Relaxed structures from a DFT study of these cases:
- an O vacancy with added H near the interface of amorphous HfO2 on amorphous SiO2
- an O vacancy near the interface of amorphous HfO2 on amorphous SiO2

They can include metastable forms and reference structures, such as a clean host or a free molecule. Learned potentials proposed many of the starting structures, and made any amorphous part.

A periodic cell (HHf40O149Si35, charge +3), relaxed in r2SCAN:
225
Lattice="11 0 0 0 11 0 0 0 24.3671" pbc="T T T"
O 6.942 3.675 0.112
Hf 7.999 7.351 0.13
Si 7.942 2.384 0.174
Hf 3.229 10.758 0.186
O 0.748 8.662 0.495
O 1.149 3.248 0.563
O 7 1.244 0.939
Hf 4.329 7.63 0.852
O 9.275 2.811 1.049
Hf 10.595 4.635 1.107
Hf 10.758 10.306 1.234
O 1.546 0.263 1.262
O 6.242 8.043 1.276
O 8.72 5.812 1.432
O 9.022 8.709 1.4
Hf 7.242 10.07 1.48
O 3.938 0.88 1.835
O 3.304 9.237 1.87
O 9.046 0.153 1.977
Hf 2.198 2.102 2.039
O 0.679 5.892 2.255
O 4.223 3.381 2.471
O 3.489 6.711 2.455
Hf 5.67 1.948 2.592
O 0.226 9.16 2.948
O 5.793 10.772 2.885
O 0.221 1.557 2.997
O 7.383 3.024 2.95
Hf 9.264 1.906 3.063
Hf 7.916 4.975 3.127
Hf 1.667 7.67 3.118
O 9.84 4.149 3.209
O 7.585 9.223 3.348
O 1.653 3.541 3.402
Hf 9.372 8.35 3.413
Hf 3.699 10.454 3.453
Hf 4.031 5.078 3.599
O 6.005 5.536 3.583
O 2.587 1.037 3.937
Hf 0.443 5.02 4.271
O 8.364 6.703 4.283
O 8.204 0.65 4.374
O 10.962 7.134 4.371
O 2.773 8.736 4.449
O 5.483 1.638 4.573
O 2.246 6 4.591
Hf 6.652 10.213 4.822
Hf 1.142 2.021 4.96
O 10.012 2.36 5.193
O 4.648 10.206 5.199
O 3.944 3.889 5.304
O 9.377 9.137 5.348
O 7.631 4.452 5.398
O 6.167 8.248 5.416
O 4.546 6.305 5.554
Hf 6.614 6.3 5.58
O 0.327 0.223 5.748
O 1.316 3.879 5.829
O 10.224 5.301 5.96
Hf 4.136 8.359 6.026
Hf 9.246 0.395 6.066
Hf 4.538 2.173 6.203
Hf 9.892 7.315 6.166
Hf 9.068 3.693 6.483
Hf 2.815 5.168 6.518
O 2.519 1.642 6.617
O 7.367 10.674 6.694
O 8.122 6.795 7.042
O 0.461 8.108 7.146
O 8.46 1.889 7.206
O 2.742 9.644 7.281
Hf 0.793 10.149 7.307
O 4.974 0.585 7.469
O 5.99 2.918 7.469
O 3.294 6.991 7.51
O 5.127 8.842 7.831
O 9.852 10.499 7.893
O 3.509 3.764 7.984
O 1.286 5.558 7.969
O 5.956 5.783 8.096
Hf 6.865 1.023 8.158
O 0.204 2.999 8.181
O 9.002 4.372 8.409
Hf 2.02 2.266 8.452
Hf 1.697 7.463 8.708
Hf 3.966 10.304 8.76
O 1.106 0.455 8.855
Hf 7.938 6.096 8.954
Hf 5.297 4.032 9.088
Hf 10.944 4.657 9.232
Hf 4.996 7.415 9.209
O 9.932 6.569 9.275
O 3.568 1.297 9.491
O 3.251 8.452 9.633
O 0.453 9.008 9.637
O 7.03 7.789 9.666
O 5.976 10.625 9.67
O 8.535 1.161 9.793
O 6.22 2.266 9.876
Hf 10.22 10.909 9.877
O 4.125 5.716 9.976
O 7.075 4.612 10.155
O 1.595 3.652 10.387
O 1.26 6.307 10.428
Hf 8.086 2.925 10.765
O 9.101 9.416 10.824
O 9.99 3.651 10.949
Hf 10.444 7.734 10.894
Hf 4.861 1.241 10.998
Hf 7.064 9.375 10.971
O 4.212 3.446 11.081
O 5.2 8.295 11.24
Hf 2.804 5.214 11.283
O 3.85 10.497 11.254
O 10.811 0.927 11.484
H 3.465 2.931 11.538
O 8.868 6.723 11.742
Hf 0.582 2.647 11.874
O 6.654 0.172 12.001
Si 4.181 9.198 12.154
O 2.582 1.978 12.277
O 0.453 7.54 12.528
O 7.292 2.538 12.553
O 2.924 8.563 12.94
O 7.277 8.316 12.954
O 3.405 5.789 13.053
Si 6.595 1.239 13.233
O 4.881 1.44 13.211
Si 8.38 7.079 13.226
O 5.141 9.65 13.43
O 0.709 3.782 13.461
Si 3.212 1.352 13.634
O 2.522 10.918 13.866
O 7.675 5.872 14.025
Si 0.108 7.522 14.094
O 9.5 7.771 14.17
Si 6.125 8.596 14.153
O 5.359 7.203 14.307
Si 2.399 9.346 14.29
Si 4.271 5.979 14.42
O 7.209 0.797 14.614
O 9.485 4.165 14.687
O 4.97 4.541 14.697
O 0.942 8.779 14.7
Si 0.079 4.49 14.787
O 0.426 6.078 14.751
O 2.94 2.24 14.923
Si 8.218 4.971 15.281
O 6.989 9.281 15.33
O 3.339 9.148 15.583
O 3.489 6.348 15.798
Si 7.559 10.752 15.816
O 7.114 3.973 15.913
Si 5.509 3.92 16.114
O 0.591 3.882 16.174
O 9.121 10.911 16.201
O 5.019 2.396 16.379
O 8.729 5.972 16.434
Si 3.463 1.96 16.452
O 3.239 0.424 16.794
O 0.282 1.316 16.881
Si 3.345 9.853 17.044
O 6.73 0.16 17.116
Si 0.903 2.78 17.314
O 4.827 4.732 17.34
Si 4.216 6.241 17.266
O 5.568 7.128 17.419
Si 9.94 0.579 17.461
O 2.514 2.772 17.454
O 4.739 9.583 17.75
Si 8.923 5.808 18.031
O 2.259 9.201 18.033
O 9.105 1.727 18.262
Si 6.101 10.224 18.263
O 8.913 4.261 18.431
O 3.165 6.702 18.389
O 10.258 6.587 18.462
O 7.036 8.949 18.605
O 10.231 10.442 18.569
O 0.264 3.165 18.742
Si 6.475 7.429 18.738
O 7.706 6.44 18.829
Si 9.682 3.02 19.075
Si 2.54 8.021 19.126
O 5.85 0.138 19.546
O 1.165 7.649 19.801
Si 10.633 7.234 19.891
O 5.691 7.157 20.112
Si 9.781 10.158 20.108
O 3.516 8.525 20.334
O 9.777 8.556 20.287
O 8.321 10.753 20.462
Si 6.902 0.478 20.712
O 9.491 2.923 20.678
O 7.048 2.074 20.796
O 10.423 6.124 21.062
O 10.838 10.898 21.1
Si 4.569 7.609 21.166
Si 8.185 2.865 21.624
O 3.777 6.318 21.732
O 7.649 4.332 22.026
O 6.231 10.966 22.083
O 5.343 8.458 22.338
Si 0.352 0.325 22.56
O 0.908 1.864 22.57
Si 10.617 6.547 22.614
O 0.978 7.487 22.563
O 5.075 4.25 22.712
O 2.483 4.125 22.778
Si 3.748 5.169 22.886
O 1.653 10.278 22.915
O 8.431 2.052 23.027
O 9.366 7.399 23.128
Si 6.071 9.717 23.053
Si 6.562 4.634 23.196
Si 1.889 2.794 23.482
Si 1.545 8.658 23.475
O 10.763 5.311 23.662
O 6.662 6.158 23.657
O 10.353 0.001 23.765
O 3.134 8.637 23.813
O 7.467 9.345 23.799
O 3.022 1.785 24.079
O 3.813 5.951 24.296
O 5.2 10.211 24.356

A periodic cell (HHf40O149Si35, charge +3), relaxed in r2SCAN:
225
Lattice="11 0 0 0 11 0 0 0 24.3671" pbc="T T T"
O 6.921 3.689 0.093
Hf 7.992 7.358 0.11
Si 7.918 2.395 0.156
Hf 3.217 10.77 0.173
O 1.131 3.253 0.549
O 0.727 8.679 0.472
Hf 4.32 7.649 0.843
O 6.977 1.258 0.928
O 9.255 2.823 1.025
Hf 10.588 4.648 1.093
O 1.535 0.274 1.236
Hf 10.744 10.319 1.214
O 6.236 8.048 1.266
O 8.714 5.812 1.399
O 9.011 8.717 1.385
Hf 7.231 10.079 1.466
O 3.93 0.887 1.817
O 3.282 9.245 1.87
O 9.03 0.168 1.95
Hf 2.191 2.111 2.015
O 0.664 5.914 2.246
O 4.215 3.39 2.456
O 3.487 6.733 2.45
Hf 5.66 1.959 2.587
O 7.373 3.032 2.937
O 0.218 9.175 2.929
O 5.777 10.786 2.879
O 0.208 1.565 2.967
Hf 9.254 1.917 3.041
Hf 7.914 4.983 3.095
Hf 1.669 7.696 3.113
O 9.835 4.159 3.187
O 7.584 9.249 3.333
O 1.639 3.55 3.38
Hf 9.365 8.363 3.402
Hf 3.687 10.466 3.45
Hf 4.04 5.093 3.576
O 6.007 5.547 3.551
O 2.567 1.043 3.898
O 8.356 6.712 4.234
Hf 0.435 5.037 4.255
O 8.207 0.663 4.358
O 10.972 7.16 4.371
O 2.759 8.765 4.46
O 5.49 1.659 4.579
O 2.247 6.009 4.567
Hf 6.639 10.242 4.803
Hf 1.131 2.037 4.92
O 10.009 2.377 5.17
O 4.632 10.252 5.211
O 3.964 3.906 5.289
O 9.368 9.144 5.336
O 7.623 4.47 5.393
O 6.161 8.279 5.377
O 4.557 6.328 5.521
Hf 6.629 6.328 5.543
O 0.317 0.244 5.73
O 1.328 3.885 5.815
O 10.217 5.321 5.929
Hf 4.152 8.39 6.032
Hf 9.237 0.408 6.058
Hf 4.56 2.204 6.216
Hf 9.927 7.35 6.17
Hf 9.07 3.702 6.469
Hf 2.833 5.21 6.474
O 2.521 1.629 6.561
O 7.34 10.714 6.668
O 8.131 6.831 7.004
O 0.476 8.172 7.149
O 8.475 1.898 7.21
Hf 0.818 10.203 7.3
O 2.749 9.679 7.422
O 4.951 0.634 7.54
O 5.996 2.928 7.517
O 3.297 7.032 7.454
O 5.149 8.839 7.802
O 3.485 3.784 7.947
O 1.272 5.653 7.88
O 9.831 10.476 7.882
O 5.969 5.815 8.079
Hf 6.874 0.998 8.186
O 0.188 3.085 8.162
Hf 1.978 2.303 8.343
O 9.066 4.426 8.369
Hf 1.781 7.571 8.691
O 0.979 0.556 8.821
Hf 7.945 6.073 8.891
Hf 4.098 10.333 8.868
Hf 5.265 4.084 9.091
Hf 0.012 4.791 9.142
Hf 5.087 7.458 9.222
O 9.918 6.626 9.273
O 3.387 1.313 9.491
O 6.207 10.457 9.521
O 7.103 7.696 9.735
O 3.329 8.491 9.668
O 0.513 9.062 9.662
O 8.492 1.183 9.779
Hf 10.218 10.918 9.842
O 4.089 5.833 9.89
O 6.052 2.19 9.978
O 7.085 4.535 10.105
O 1.272 6.355 10.339
O 1.479 3.735 10.428
Hf 7.894 2.807 10.822
O 9.19 9.388 10.842
O 4.129 3.642 10.903
Hf 10.518 7.73 10.895
Hf 7.144 9.403 10.956
Hf 4.41 1.675 11.112
O 9.819 3.834 11.167
O 5.269 8.35 11.225
O 4.008 10.6 11.206
Hf 2.858 5.23 11.26
O 10.714 1.077 11.415
H 9.615 4.667 11.652
O 9.018 6.553 11.796
Hf 0.666 2.655 11.923
O 6.881 0.041 12.111
Si 4.258 9.274 12.115
O 2.588 1.943 12.348
O 0.528 7.408 12.534
O 7.126 2.512 12.605
O 2.96 8.639 12.846
O 7.331 8.197 12.932
O 3.457 5.784 13.048
Si 6.555 1.123 13.25
Si 8.439 6.991 13.233
O 4.841 1.338 13.264
O 5.196 9.624 13.436
O 0.683 3.735 13.531
Si 3.197 1.304 13.729
O 2.464 10.897 13.916
O 7.733 5.779 14.028
Si 0.158 7.441 14.096
Si 6.192 8.548 14.12
O 9.554 7.708 14.165
O 5.413 7.165 14.321
Si 2.429 9.302 14.254
Si 4.318 5.95 14.423
O 7.144 0.807 14.684
O 4.998 4.498 14.704
O 0.991 8.707 14.674
O 9.521 4.112 14.834
O 0.461 6.024 14.817
Si 0.112 4.441 14.889
O 2.938 2.227 14.99
Si 8.233 4.944 15.344
O 7.058 9.25 15.29
O 3.389 9.092 15.528
O 3.529 6.318 15.799
Si 7.59 10.722 15.811
O 7.124 3.958 15.977
Si 5.519 3.874 16.128
O 9.161 10.92 16.155
O 0.688 3.843 16.252
O 5.058 2.341 16.393
Si 3.506 1.906 16.503
O 8.692 6.01 16.46
O 3.301 0.355 16.766
O 0.325 1.274 16.904
Si 3.4 9.781 16.995
O 6.821 0.057 17.169
O 4.792 4.658 17.346
Si 4.222 6.18 17.28
Si 9.954 0.559 17.444
Si 0.962 2.715 17.381
O 2.57 2.673 17.548
O 5.592 7.028 17.479
O 4.796 9.495 17.689
Si 8.948 5.811 18.045
O 2.3 9.148 17.979
O 9.128 1.715 18.244
Si 6.131 10.129 18.28
O 9.029 4.252 18.372
O 3.154 6.645 18.388
O 10.261 6.637 18.451
O 10.203 10.411 18.553
O 7.035 8.853 18.687
O 0.313 3.084 18.807
Si 6.486 7.329 18.805
O 7.725 6.347 18.907
Si 9.713 2.993 19.073
Si 2.557 7.991 19.1
O 5.827 0.066 19.541
O 1.178 7.676 19.795
Si 10.646 7.255 19.89
Si 9.766 10.16 20.101
O 5.692 7.049 20.172
O 3.557 8.508 20.283
O 9.785 8.563 20.313
O 8.302 10.747 20.453
Si 6.875 0.46 20.696
O 9.456 2.92 20.665
O 7.014 2.058 20.76
O 10.437 6.126 21.044
O 10.822 10.926 21.076
Si 4.56 7.59 21.171
Si 8.142 2.856 21.598
O 3.717 6.342 21.754
O 7.609 4.325 21.995
O 6.21 10.972 22.08
O 5.328 8.461 22.33
Si 0.339 0.338 22.54
O 0.97 7.5 22.547
O 0.895 1.876 22.552
Si 10.616 6.552 22.598
O 5.048 4.269 22.7
O 2.459 4.139 22.776
Si 3.721 5.182 22.895
O 1.641 10.29 22.89
O 8.388 2.051 23.006
Si 6.056 9.719 23.046
O 9.357 7.395 23.108
Si 6.54 4.645 23.176
Si 1.87 2.803 23.469
Si 1.532 8.674 23.458
O 10.767 5.32 23.647
O 6.653 6.17 23.631
O 10.34 0.013 23.743
O 3.119 8.653 23.806
O 7.457 9.351 23.783
O 3.009 1.798 24.066
O 3.803 5.958 24.308
O 5.189 10.204 24.355

A periodic cell (HHf40O149Si35, charge +1), relaxed in r2SCAN:
225
Lattice="11 0 0 0 11 0 0 0 24.3671" pbc="T T T"
O 7.031 3.685 0.072
Hf 8.031 7.357 0.123
Si 7.984 2.364 0.171
Hf 3.284 10.761 0.222
O 0.763 8.698 0.506
O 1.181 3.262 0.573
O 7.015 1.252 0.928
Hf 4.324 7.611 0.891
O 9.306 2.796 1.06
Hf 10.595 4.637 1.132
O 6.241 8.018 1.225
O 1.586 0.261 1.272
Hf 10.789 10.335 1.306
O 9.03 8.711 1.398
O 8.719 5.819 1.455
Hf 7.258 10.085 1.476
O 3.959 0.889 1.869
O 3.399 9.273 1.881
O 9.03 0.146 1.977
Hf 2.202 2.098 2.075
O 0.649 5.886 2.287
O 4.184 3.381 2.505
O 3.452 6.709 2.473
Hf 5.658 1.958 2.667
O 5.823 10.796 2.916
O 0.194 1.482 2.975
O 7.382 3.015 2.964
O 0.213 9.124 2.974
Hf 9.256 1.894 3.091
O 9.825 4.135 3.221
Hf 7.906 4.973 3.172
Hf 1.651 7.642 3.218
O 7.558 9.173 3.314
O 1.581 3.506 3.42
Hf 9.344 8.3 3.421
Hf 3.715 10.463 3.499
O 5.984 5.507 3.613
Hf 4.01 5.077 3.651
O 2.551 1.017 3.941
Hf 0.399 5 4.327
O 8.345 6.673 4.294
O 8.202 0.612 4.372
O 10.934 7.117 4.426
O 2.765 8.768 4.479
O 5.4 1.698 4.619
O 2.207 5.995 4.596
Hf 6.669 10.147 4.845
Hf 1.123 1.997 5
O 10.003 2.343 5.189
O 4.677 10.217 5.23
O 3.911 3.902 5.326
O 9.306 9.104 5.33
O 7.646 4.435 5.434
O 6.157 8.213 5.432
O 4.506 6.314 5.572
Hf 6.571 6.256 5.645
O 0.303 0.191 5.775
O 1.299 3.889 5.833
O 10.197 5.308 6.039
Hf 9.214 0.352 6.084
Hf 4.142 8.394 6.119
Hf 9.877 7.326 6.236
Hf 4.493 2.211 6.313
O 2.462 1.646 6.626
Hf 9.077 3.64 6.561
Hf 2.784 5.186 6.569
O 7.313 10.673 6.698
O 8.069 6.813 7.039
O 8.421 1.84 7.195
O 0.492 8.095 7.159
Hf 0.848 10.131 7.337
O 3.174 7.058 7.445
O 2.786 9.772 7.387
O 4.928 0.593 7.55
O 5.956 2.914 7.568
O 9.784 10.32 7.829
O 3.458 3.726 7.945
O 5.108 8.783 7.889
O 0.057 3.071 8.027
O 1.29 5.534 8.037
O 5.854 5.794 8.084
Hf 6.799 1.004 8.24
Hf 1.893 2.293 8.47
O 8.832 4.275 8.487
O 0.847 0.543 8.83
Hf 1.706 7.439 8.8
Hf 7.818 6.068 8.929
Hf 4.066 10.367 8.96
Hf 5.167 4.025 9.209
Hf 10.851 4.653 9.216
O 9.825 6.529 9.232
Hf 4.945 7.404 9.316
O 3.356 1.302 9.504
O 0.452 8.981 9.61
O 6.147 10.472 9.605
O 8.524 1.16 9.705
O 3.214 8.51 9.666
Hf 10.062 10.81 9.738
O 6.97 7.631 9.808
O 3.819 5.826 9.905
O 6.033 2.227 10.022
O 6.91 4.668 10.197
O 1.456 3.57 10.295
O 1.097 6.294 10.516
Hf 7.988 2.955 10.607
O 9.075 9.277 10.667
O 9.911 3.635 10.874
Hf 10.43 7.681 10.894
O 4.061 3.673 11.005
Hf 7.057 9.366 11.026
O 5.128 8.34 11.289
O 3.933 10.607 11.251
Hf 4.202 1.69 11.408
Hf 2.688 5.127 11.4
O 10.787 0.744 11.523
Hf 0.412 2.714 11.897
O 9.005 6.621 11.896
H 0.132 0.142 12.209
Si 4.19 9.325 12.205
O 7.399 10.901 12.194
O 2.396 1.903 12.331
O 7.856 2.466 12.463
O 0.331 7.966 12.599
O 5.453 1.565 12.901
O 0.973 4.307 13.011
O 3.474 5.965 13.007
O 7.255 8.177 12.971
O 2.895 8.789 12.998
Si 7.017 1.2 13.068
Si 8.391 7.027 13.313
O 5.245 9.744 13.397
O 1.493 10.846 13.727
Si 1.63 1.481 13.834
O 7.704 5.818 14.129
Si 0.03 7.621 14.143
Si 6.189 8.681 14.158
O 9.623 4.092 14.267
O 9.425 7.782 14.317
Si 2.141 9.478 14.283
Si 4.306 6.081 14.39
Si 0.19 4.569 14.458
O 5.354 7.344 14.464
O 7.445 0.943 14.605
O 5.03 4.635 14.586
O 0.396 6.143 14.638
O 2.762 1.817 14.944
O 0.959 8.628 14.977
Si 8.372 4.725 15.132
O 7.11 9.398 15.275
O 3.23 9.717 15.432
O 7.183 3.791 15.728
Si 7.747 10.854 15.742
O 0.681 3.861 15.807
O 3.443 6.32 15.758
Si 5.563 3.893 15.937
O 9.327 10.925 16.149
O 4.927 2.424 16.201
Si 3.393 1.951 16.425
O 9.126 5.422 16.379
O 0.374 1.432 16.849
Si 3.403 10.021 17.004
O 7.047 0.239 17.136
Si 0.919 2.96 17.128
O 5.02 4.782 17.197
Si 4.142 6.156 17.226
O 3.164 0.59 17.252
O 2.526 3.012 17.297
O 4.936 9.815 17.34
Si 10.054 0.654 17.418
O 5.232 7.302 17.55
O 2.51 9.034 17.906
Si 8.927 5.711 17.954
Si 6.205 10.318 18.141
O 9.189 1.817 18.176
O 7.577 6.504 18.158
O 3.008 6.402 18.357
O 0.187 3.467 18.485
O 10.175 6.576 18.482
Si 6.415 7.454 18.64
O 6.973 8.971 18.607
O 10.371 10.563 18.575
O 8.735 4.334 18.761
Si 2.612 7.852 19.016
Si 9.7 3.09 19.052
O 5.885 0.195 19.448
O 1.189 7.697 19.702
Si 10.662 7.256 19.86
O 5.933 7.029 20.131
Si 9.853 10.206 20.077
O 3.684 8.325 20.154
O 9.826 8.599 20.223
O 8.368 10.773 20.353
Si 6.944 0.48 20.629
O 9.629 2.818 20.66
O 7.137 2.068 20.767
O 10.485 6.173 21.064
Si 4.723 7.507 21.101
O 10.857 10.904 21.148
Si 8.301 2.816 21.602
O 3.896 6.258 21.707
O 7.771 4.293 21.981
O 6.292 10.928 21.991
O 5.383 8.457 22.263
Si 0.392 0.333 22.603
O 0.955 1.872 22.591
Si 10.664 6.577 22.628
O 1.033 7.506 22.573
O 5.176 4.213 22.684
O 2.565 4.109 22.79
Si 3.851 5.131 22.884
O 1.702 10.289 22.927
O 8.496 2.02 23.023
Si 6.108 9.711 23.001
Si 6.672 4.616 23.139
O 9.418 7.44 23.129
Si 1.939 2.796 23.51
Si 1.578 8.679 23.504
O 6.771 6.151 23.551
O 10.787 5.338 23.678
O 10.406 0.019 23.816
O 3.167 8.627 23.842
O 7.487 9.339 23.778
O 3.066 1.786 24.099
O 3.915 5.925 24.285
O 5.239 10.253 24.283

A periodic cell (HHf40O149Si35, charge +1), relaxed in r2SCAN:
225
Lattice="11 0 0 0 11 0 0 0 24.3671" pbc="T T T"
O 7.04 3.695 0.084
Hf 8.051 7.36 0.147
Si 7.998 2.378 0.19
Hf 3.317 10.764 0.219
O 1.215 3.272 0.567
O 0.808 8.725 0.559
O 7.027 1.261 0.932
Hf 4.348 7.611 0.892
O 9.316 2.805 1.084
Hf 10.618 4.618 1.153
O 6.263 8.018 1.235
O 1.64 0.271 1.281
O 9.051 8.719 1.405
Hf 10.825 10.383 1.366
O 8.735 5.831 1.488
Hf 7.27 10.084 1.477
O 3.997 0.893 1.863
O 3.436 9.277 1.876
O 9.026 0.148 1.983
Hf 2.247 2.11 2.062
O 0.665 5.878 2.295
O 4.183 3.381 2.507
O 3.463 6.707 2.468
Hf 5.672 1.956 2.676
O 0.183 1.426 2.948
O 5.845 10.794 2.923
O 7.39 3.018 2.976
O 0.216 9.128 3.003
Hf 9.251 1.884 3.105
O 9.834 4.13 3.238
Hf 7.922 4.972 3.193
Hf 1.652 7.634 3.21
O 7.56 9.142 3.308
O 1.553 3.483 3.407
Hf 9.35 8.281 3.414
Hf 3.735 10.46 3.491
O 5.997 5.5 3.633
Hf 4.023 5.084 3.655
O 2.568 1.019 3.92
Hf 0.405 4.989 4.339
O 8.36 6.661 4.329
O 8.195 0.596 4.37
O 10.936 7.101 4.422
O 2.771 8.759 4.468
O 5.393 1.695 4.62
O 2.212 5.984 4.59
Hf 6.687 10.111 4.843
Hf 1.133 1.978 4.976
O 10.008 2.334 5.186
O 4.696 10.188 5.216
O 3.91 3.894 5.316
O 9.3 9.093 5.322
O 6.167 8.181 5.448
O 7.663 4.417 5.46
O 4.499 6.301 5.571
O 0.309 0.172 5.719
Hf 6.565 6.227 5.672
O 1.303 3.87 5.829
Hf 9.222 0.331 6.08
O 10.202 5.293 6.062
Hf 4.14 8.378 6.115
Hf 9.861 7.308 6.223
Hf 4.488 2.207 6.313
O 2.464 1.633 6.599
Hf 9.102 3.61 6.572
Hf 2.786 5.173 6.569
O 7.324 10.631 6.7
O 8.385 1.829 7.146
O 8.074 6.779 7.058
O 0.481 8.062 7.151
Hf 0.837 10.106 7.282
O 2.786 9.73 7.354
O 4.918 0.56 7.514
O 3.188 7.034 7.463
O 5.941 2.887 7.588
O 9.822 10.34 7.8
O 3.453 3.714 7.927
O 5.101 8.769 7.889
O 0.028 3.055 8.02
O 1.28 5.521 8.024
O 5.843 5.772 8.073
Hf 6.791 0.96 8.21
Hf 1.88 2.265 8.448
O 8.783 4.17 8.57
O 0.921 0.489 8.775
Hf 1.693 7.424 8.794
Hf 7.797 6.058 8.942
Hf 4.042 10.354 8.926
Hf 5.141 4.005 9.216
Hf 10.873 4.639 9.237
O 9.798 6.474 9.26
Hf 4.913 7.383 9.307
O 3.397 1.326 9.469
O 8.49 1.153 9.618
O 0.435 8.945 9.614
O 6.128 10.458 9.591
O 3.199 8.499 9.664
O 6.954 7.619 9.795
Hf 10.118 10.797 9.785
O 3.801 5.801 9.913
O 6.062 2.232 10.046
O 1.469 3.546 10.235
O 6.887 4.663 10.201
Hf 8.082 2.991 10.382
O 1.078 6.259 10.493
O 9.057 9.25 10.652
O 9.913 3.673 10.918
Hf 10.415 7.661 10.903
O 4.044 3.652 11.009
Hf 7.054 9.358 10.998
O 3.924 10.597 11.21
O 10.698 0.843 11.327
O 5.13 8.323 11.273
Hf 4.236 1.675 11.369
Hf 2.639 5.085 11.399
Hf 0.443 2.548 11.803
O 8.981 6.64 11.941
O 7.427 10.964 12.103
Si 4.181 9.318 12.162
O 2.417 1.826 12.269
O 7.95 2.501 12.484
O 0.372 7.895 12.578
O 5.505 1.628 12.884
O 0.912 4.255 12.964
O 3.412 5.936 12.999
O 7.257 8.238 12.984
O 2.929 8.75 12.994
Si 7.023 1.17 13.053
H 8.515 2.996 13.121
O 5.248 9.788 13.338
Si 8.402 7.105 13.354
Si 1.653 1.443 13.793
O 1.742 10.837 13.962
Si 0.049 7.604 14.124
Si 6.137 8.7 14.134
O 9.498 4.053 14.236
O 7.715 5.926 14.222
O 9.456 7.891 14.307
Si 0.121 4.513 14.378
Si 4.265 6.086 14.36
O 5.306 7.353 14.373
Si 2.265 9.387 14.351
O 7.499 0.932 14.57
O 5.021 4.661 14.577
O 0.264 6.089 14.606
O 2.745 2.072 14.83
O 1.036 8.543 14.969
Si 8.34 4.779 15.184
O 7.006 9.412 15.295
O 3.388 9.436 15.513
O 0.57 3.801 15.743
O 7.147 3.828 15.737
O 3.422 6.34 15.735
Si 7.652 10.858 15.765
Si 5.523 3.933 15.944
O 4.88 2.471 16.209
Si 3.329 2.008 16.326
O 9.193 10.879 16.276
O 9.149 5.392 16.426
O 0.274 1.415 16.848
O 6.806 0.321 17.049
O 3.057 0.565 16.976
Si 3.34 9.992 17.032
Si 0.836 2.942 17.085
O 4.998 4.835 17.198
Si 4.157 6.234 17.19
O 2.441 2.986 17.275
O 5.289 7.367 17.417
Si 9.986 0.64 17.481
O 4.757 9.857 17.711
O 2.352 9.098 17.943
Si 8.918 5.716 17.993
O 7.598 6.567 18.145
O 9.121 1.803 18.245
Si 6.154 10.4 18.192
O 3.061 6.51 18.345
O 0.114 3.485 18.435
O 10.177 6.551 18.53
O 7.013 9.06 18.51
Si 6.428 7.546 18.556
O 10.364 10.57 18.633
O 8.673 4.343 18.799
Si 2.577 7.914 19.038
Si 9.659 3.103 19.068
O 5.962 0.278 19.511
O 1.189 7.652 19.755
Si 10.659 7.237 19.906
O 5.898 7.146 20.036
Si 9.871 10.195 20.138
O 3.635 8.398 20.183
O 9.831 8.587 20.261
O 8.398 10.771 20.45
Si 7 0.527 20.705
O 9.673 2.862 20.682
O 7.195 2.114 20.818
O 10.488 6.158 21.109
Si 4.718 7.569 21.068
O 10.893 10.884 21.193
Si 8.36 2.863 21.644
O 3.943 6.285 21.678
O 7.827 4.338 22.022
O 6.314 10.987 22.054
O 5.409 8.499 22.228
Si 0.424 0.34 22.64
O 0.99 1.877 22.597
O 1.044 7.508 22.621
O 5.209 4.234 22.665
Si 10.678 6.575 22.666
O 2.599 4.122 22.771
Si 3.882 5.154 22.857
Si 6.135 9.724 23.011
O 1.73 10.293 22.958
O 8.55 2.051 23.053
Si 6.693 4.637 23.155
O 9.436 7.446 23.155
Si 1.977 2.811 23.504
Si 1.599 8.684 23.543
O 6.775 6.17 23.575
O 10.795 5.332 23.707
O 3.196 8.628 23.843
O 7.511 9.337 23.78
O 10.445 0.042 23.862
O 3.103 1.801 24.101
O 3.933 5.939 24.263
O 5.272 10.239 24.308
